Formula  Symmetry  Case  Theory  Remark  Result  measured
InGaSe2  P-6m2  -  PET-OMAD-S+D3(BJ) (machine-learned potential)  -  formation energy per atom -0.45 eV per atom  -
monoclinic Bi₂CTe  Cm  -  r2SCAN  -  N(E) within ~0.2 eV of E_F 0.130 states/eV per atom  -
FePdPt2  P4/mmm  -  PET-OMat-S (machine-learned potential)  not the ground state  bulk modulus B_0 183 GPa  -
baddeleyite TiO₂  -  +3% shear strain between [001] and [010]  r2SCAN  -  energy relative to the unstrained structure 1.986 meV/atom; shearing stress (τ) 2.167 GPa  -
GaBSb2  R3m  on the lattice of InBSb2  r2SCAN  doubtful  N(E) within ~0.2 eV of E_F 0.048 states/eV per atom  -
monoclinic Ta₃Co₈Al  C2/m  at 1.5 GPa  EAM (force field)  -  mean atomic volume 12.6 Å^3/atom  -
trigonal Au₅Pd₃Sn₈  P3̄m1  +1.5% biaxial strain in the (0001) plane, other dimensions held  PBEsol  -  calculated bandgap 0.00 eV  -
delta′-LiAl₃  -  -  PBEsol+D3(BJ)  -  minimum optical phonon frequency ω_min at the Γ point (imaginary modes negative) 228.6 cm^-1  -
rhombohedral Hf₂IrAgSn₂  R3m  -  LDA  -  mean atomic volume 20.7 Å^3/atom  -
rhombohedral LaInSeTe  R3m  -  MACE-MPA-0 (machine-learned potential)  -  bulk modulus B_0 32 GPa  -
SrAlSn  P63/mmc  -  MACE-MPA-0 (machine-learned potential)  -  minimum optical phonon frequency ω_min at the Γ point (imaginary modes negative) 40.33 cm^-1  -
trigonal Zn₆Te₅Se  P31m  -  LDA  -  directionally averaged hole effective mass (harmonic mean) 0.224 m0  -
trigonal ZrSi₄C₅  P3m1  -  PBEsol  -  directionally averaged hole effective mass (harmonic mean) 0.416 m0  -
AlBr₃  -  ultrathin sheet, on the lattice of IrBr3  HSEsol  -  calculated lowest direct band-gap energy E_dir 5.325 eV  -
hexagonal FePtP  P6̄2m  -  AM05  -  N(E) within ~0.2 eV of E_F 0.915 states/eV per atom; spin polarisation near the Fermi level -44.94 %; largest local spin magnetic moment μ_spin 2.376 μB  -
trigonal GaAlNP  P3m1  +2% uniaxial strain along [0001]  PET-OMat-S (machine-learned potential)  -  minimum optical phonon frequency ω_min at the Γ point (imaginary modes negative) 128.3 cm^-1  -
orthorhombic Cu₃PS₄  Pmn2₁  -  WC  doubtful: it includes the strain energy of another functional's geometry  formation energy per atom -0.32 eV per atom  -
monoclinic In₂Ge₂O₇  -  +0.8% uniaxial strain along [100]  rev-vdW-DF2  -  calculated bandgap 1.74 eV  unstrained In2Ge2O7 (C2/m): band gap 4.43 eV
tetragonal Sr₂NbTiO₆  I4/m  -  r2SCAN+rVV10  -  N(E) within ~0.2 eV of E_F 0.211 states/eV per atom  -
hexagonal YSeH  P6̄m2  +0.5% biaxial strain in the (0001) plane  revPBE  -  directionally averaged hole effective mass (harmonic mean) 0.226 m0; energy relative to the unstrained structure 0.312 meV/atom; direction-averaged in-plane stress σ_ip (positive for tension) 0.958 GPa  -
rhombohedral Ag₂SeS  R3̄m  -  PET-OMat-S (machine-learned potential)  -  elastic stiffness coefficient c44 28.67 GPa; polycrystalline Poisson's ratio ν (Hill average) 0.389; v_L (polycrystal) 3.906 km/s; speed of sound (shear waves, polycrystal) 1.666 km/s; θ_D from elastic constants 207.8 K  -
orthorhombic CuGaO₂  Cmc2₁  -  PBEsol  doubtful  N(E) within ~0.2 eV of E_F 0.106 states/eV per atom  -
MnFe2Co  P3m1  -  PBEsol  -  mean atomic volume 9.9 Å^3/atom  -
HfVO4  P21/c  -0.8% uniaxial strain along [010]  MACE-MPA-0 (machine-learned potential)  -  energy relative to the unstrained structure 0.320 meV/atom; longitudinal stress in uniaxial tension (+) or compression (−) -1.104 GPa  -
TiPtSi2  Pmn21  -0.75% biaxial strain in the (001) plane  r2SCAN  -  N(E) within ~0.2 eV of E_F 0.392 states/eV per atom  -
MgCd2ZnTe4  P3m1  -  PBEsol  without LO-TO splitting  highest-frequency Γ mode without LO–TO splitting 266 cm^-1  -
InCrO3  Pna21  -  MACE-MPA-0 (machine-learned potential)  without LO-TO splitting  highest-frequency Γ mode without LO–TO splitting 673 cm^-1  -
rhombohedral GaAlO₃  R3c  -0.5% biaxial strain in the (0001) plane  PW91  -  directionally averaged hole effective mass (harmonic mean) 1.450 m0  -
rhombohedral In₃AlO₆  R3  +2.4% biaxial strain in the (0001) plane, other dimensions held  MACE-MPA-0 (machine-learned potential)  -  energy relative to the unstrained structure 17.43 meV/atom; direction-averaged in-plane stress σ_ip (positive for tension) 9.261 GPa  -
Mg2YCP  P4mm  -  PBEsol  -  N(E) within ~0.2 eV of E_F 0.111 states/eV per atom  -
alpha-Ti  -  -  PET-MAD-S 1.6 (machine-learned potential)  -  minimum optical phonon frequency ω_min at the Γ point (imaginary modes negative) 118.2 cm^-1  -
Mg3MnO4  C2/m  +0.75% uniaxial strain along [001]  PBEsol  -  a-axis lattice constant 10.02 Å; lattice parameter b 2.993 Å; cell length c 5.272 Å; crystallographic density D_x 4.096 g cm⁻³; average nearest-neighbor distance ⟨d_NN⟩ 2.112 Å; shortest Mg–neighbor distance in the first coordination shell 2.090 Å  -